Calculated properties

We ran HSE06 on r²SCAN+rVV10 geometries on an SnS-type monolayer of Pb2SSe (Pb and S above, Pb and Se below) (relaxed from a polar start) (remark: not checked against measurements) and found that its in-plane 2D polarization is 96 pC/m, its electrostatic potential step (vacuum above minus below) is 0.103 V and its effective charge of a metal atom over its polar displacement is 4.4 e.